First-principles data

Calculations on the point defect In_Ga in GaP (neutral, 1e20 defects/cm³) with r2SCAN + T-matrix and Boltzmann transport (remark: this method missed its lab check) yield a lattice thermal conductivity at 300 K (with only the defect's mass change) of 62.0 W/(m K) and a lattice thermal conductivity at 300 K (with only the defect's force-constant change) of 85.4 W/(m K).

With HSE06 (partly with r2SCAN force constants) + T-matrix and Boltzmann transport, we obtain for the point defect Nb_C in cubic diamond (C) (charge +1, Nb relaxed off the site, no free-carrier scattering) (remark: the same calculation in r2SCAN missed its lab check on dopants that give free carriers; from a small supercell, whose images affect the defect strongly) a lattice thermal conductivity at 300 K (1e17 defects/cm³) of 2580 W/(m K), a lattice thermal conductivity at 300 K (1e18 defects/cm³) of 2330 W/(m K), a lattice thermal conductivity at 300 K (1e19 defects/cm³) of 1460 W/(m K) and a lattice thermal conductivity at 300 K (1e20 defects/cm³) of 474 W/(m K).

With r2SCAN + T-matrix and Boltzmann transport, we obtain for the C vacancy in 3C-SiC (charge +2, no free-carrier scattering, 1e20 defects/cm³) (remark: this method missed its lab check on dopants that give free carriers; the defect's scattering is probably a little low; may not be converged in the phonon mesh; a lower structure may have been missed; this charge state may not be the stable one) a lattice thermal conductivity at 300 K (free paths limited by boundaries to 20 nm) of 29.0 W/(m K), a lattice thermal conductivity at 300 K (free paths limited by boundaries to 100 nm) of 60.1 W/(m K) and a lattice thermal conductivity at 300 K (free paths limited by boundaries to 1000 nm) of 102 W/(m K).

Calculations on the point defect Ce_Al in AlN (charge +1, no free-carrier scattering, 1e20 defects/cm³) with PBEsol (partly with r2SCAN force constants) + T-matrix and Boltzmann transport (remark: the same calculation in r2SCAN missed its lab check on dopants that give free carriers; the defect's scattering is probably a little low) yield a lattice thermal conductivity at 300 K (perpendicular to c) of 98.6 W/(m K) and a lattice thermal conductivity at 300 K (along c) of 104 W/(m K).

With PBEsol (partly with r2SCAN force constants) + T-matrix and Boltzmann transport, we obtain for the point defect Nb_Ga in GaInZnO4 (R3m, rhombohedral) (ordered model, charge +2, no free-carrier scattering, 1e20 defects/cm³) (remark: the same calculation in r2SCAN missed its lab check on dopants that give free carriers; the defect's scattering is probably a little low; the real, disordered material conducts heat much less well) a lattice thermal conductivity at 300 K (perpendicular to c) of 22.5 W/(m K) and a lattice thermal conductivity at 300 K (along c) of 17.4 W/(m K).

With PBEsol (partly with r2SCAN force constants) + T-matrix and Boltzmann transport, we obtain for the point defect Mg_i in GaAs (charge +2, no free-carrier scattering, 1e20 defects/cm³) (remark: the same calculation in r2SCAN missed its lab check on dopants that give free carriers; the defect's scattering is probably a little low) a lattice thermal conductivity at 300 K (with only the defect's force-constant change, as if it had no mass) of 26.7 W/(m K).

Calculations on the point defect Sb_Mg in MgO (charge +3, no free-carrier scattering, 1e20 defects/cm³) with HSE06 (partly with r2SCAN force constants) + T-matrix and Boltzmann transport (remark: the same calculation in r2SCAN missed its lab check on dopants that give free carriers; the defect's scattering is probably a little low) yield a lattice thermal conductivity at 300 K (with only the defect's force-constant change) of 44.4 W/(m K).

Calculations on F on O's site in monoclinic HfO2 (P21/c) (threefold O site, charge -1, no free-carrier scattering, 1e20 defects/cm³, averaged over directions) with PBEsol (partly with r2SCAN force constants) + T-matrix and Boltzmann transport (remark: the same calculation in r2SCAN missed its lab check on dopants that give free carriers; the defect's scattering is probably a little low; the change in the bonds probably reaches beyond the atoms calculated; the host's anharmonic force constants fit less well than usual; sensitive to a small gap between the defect's levels) yield a lattice thermal conductivity at 300 K (with only the defect's force-constant change) of 11.1 W/(m K).

Calculations on Si on N's site in BN (F-43m) (charge +2, 3 unpaired electrons, no free-carrier scattering, 1e20 defects/cm³) with r2SCAN + T-matrix and Boltzmann transport (remark: this method missed its lab check on dopants that give free carriers; the defect's scattering is probably a little low; leaves out scattering by the defect's spin or reorientation) yield a lattice thermal conductivity at 300 K (free paths limited by boundaries to 20 nm) of 53.9 W/(m K), a lattice thermal conductivity at 300 K (free paths limited by boundaries to 100 nm) of 128 W/(m K) and a lattice thermal conductivity at 300 K (free paths limited by boundaries to 1000 nm) of 243 W/(m K).

With r2SCAN + T-matrix and Boltzmann transport, we obtain for Cl on O's site in β-Ga2O3 (C2/m) (threefold (two octahedral Ga neighbors) O site, charge +1, no free-carrier scattering, averaged over directions) (remark: this method missed its lab check on dopants that give free carriers; the defect's scattering is probably a little low) a lattice thermal conductivity at 300 K (1e17 defects/cm³) of 18.7 W/(m K), a lattice thermal conductivity at 300 K (1e18 defects/cm³) of 18.7 W/(m K), a lattice thermal conductivity at 300 K (1e19 defects/cm³) of 18.5 W/(m K), a lattice thermal conductivity at 300 K (1e20 defects/cm³) of 16.7 W/(m K) and a lattice thermal conductivity at 300 K (1e21 defects/cm³) of 11.0 W/(m K).

With PBEsol (partly with r2SCAN force constants) + T-matrix and Boltzmann transport, we obtain for interstitial H in α-Al2O3 (R-3c) (charge -1, no free-carrier scattering, 1e20 defects/cm³, averaged over directions) (remark: the same calculation in r2SCAN missed its lab check on dopants that give free carriers; the defect's scattering is probably a little low) a lattice thermal conductivity at 300 K (free paths limited by boundaries to 20 nm) of 11.2 W/(m K), a lattice thermal conductivity at 300 K (free paths limited by boundaries to 100 nm) of 18.2 W/(m K) and a lattice thermal conductivity at 300 K (free paths limited by boundaries to 1000 nm) of 26.8 W/(m K).

With PBEsol (partly with r2SCAN force constants) + T-matrix and Boltzmann transport, we obtain for the point defect H_As in AlAs (neutral, H relaxed off the site, like an interstitial beside a vacancy, 1e20 defects/cm³) (remark: the same calculation in r2SCAN missed its lab check) a lattice thermal conductivity at 300 K (with only the defect's mass change) of 44.9 W/(m K) and a lattice thermal conductivity at 300 K (with only the defect's force-constant change) of 20.0 W/(m K).

Calculations on the point defect Ti_Si in β-Si3N4 (neutral, averaged over directions) with PBEsol (partly with r2SCAN force constants) + T-matrix and Boltzmann transport (remark: the same calculation in r2SCAN missed its lab check; this method makes the pure crystal's conductivity far too high) yield a lattice thermal conductivity at 300 K (1e17 defects/cm³) of 163 W/(m K), a lattice thermal conductivity at 300 K (1e18 defects/cm³) of 161 W/(m K), a lattice thermal conductivity at 300 K (1e19 defects/cm³) of 144 W/(m K), a lattice thermal conductivity at 300 K (1e20 defects/cm³) of 88.3 W/(m K) and a lattice thermal conductivity at 300 K (1e21 defects/cm³) of 35.5 W/(m K).